{"compound": "Mg3Hg12TiS16", "space_group": "I-43m", "method": "r2SCAN+rVV10", "density [g/cm³]": 6.35, "energy above competing phases [meV/atom]": 106, "cohesive energy [eV/atom]": 2.66, "states at Fermi level [per eV per atom]": 0.18}
{"compound": "MgZn2-type BaMg2", "method": "revTPSS", "density [g/cm³]": 3.12, "states at Fermi level [per eV per atom]": 0.87}
{"compound": "orthorhombic potassium strontium zirconium oxide (KSr23Zr4O32)", "space_group": "Cmmm, no. 65", "method": "r2SCAN0", "density [g/cm³]": 4.69, "energy above competing phases [meV/atom]": 49}
{"compound": "orthorhombic chrome carbide", "space_group": "Cmcm, no. 63", "system": "treated as non-magnetic", "experiment": "Cr3C2 (Pnma): density = 6.68 g/cm³ (288 to 298 K); Cr3C2 (orthorhombic, Pnma): cohesive energy = 5.67 eV per atom (atomization energy from thermochemical data at 298 K)", "method": "r2SCAN+rVV10", "density [g/cm³]": 6.82, "cohesive energy [eV/atom]": 5.31, "states at Fermi level [per eV per atom]": 0.629}